DFT results

Si(111):F with one F per top Si, etch step (*Si)3SiF + CF3(g) → (*Si)2SiF(CF3) + *Si• (CF3• breaking the Si-Si back bond), simulation cell with a 1.15 nm² cross-section parallel to the surface by HSE06-D3(BJ)//r2SCAN+rVV10 with a CCSD(T) cluster correction (remark: not checked against measurements) -> E_ads before reaction (negative = bound) -0.11 eV
SiO2(101) surface in the α-cristobalite phase with a silanol number of 4.9 OH/nm² (single silanols), etch step (*O)Si(OH)3 + H2O(g) → *OH + Si(OH)4(g) (H2O breaking the last Si-O back bond, with a neighbouring group of the surface as the proton's relay; once the site has reacted with 2 H2O), computational cell spanning 1.63 nm² in the surface plane by r2SCAN+rVV10 (remark: not checked against measurements) -> adsorption energy E_ads before reaction (negative = exothermic) -0.75 eV, ΣE(isolated products) − ΣE(isolated reactants) 0.80 eV, overall reaction energy at the best site identified (reactants and products both separated) 0.68 eV, E(adsorbed products) − E(separated reactants) -0.46 eV, E_des of the gaseous product 1.26 eV